First-principles data

Crystal; Space group; System; Functional; Result
CaPd₂Sb(001) surface; Pnma, no. 62; slab thickness = 9.1 Å; DFT (PBEsol); density of states within about 0.2 eV of the Fermi level 0.456 states/eV per atom
CaZnGe(112̄0) surface; P6̄m2, no. 187; slab thickness = 8.4 Å; DFT (PBEsol); density of states within about 0.2 eV of the Fermi level 0.217 states/eV per atom
HfAu₅(010) surface; Cmmm, no. 65; slab thickness = 12.0 Å; MS-PBEl; density of states within about 0.2 eV of the Fermi level 0.507 states/eV per atom
NbAu2; P6/mmm; -; HLE17; "density of states within about 0.2 eV of the Fermi level 0.351 states/eV per atom; mean Fermi velocity 5.315 10⁵ m/s"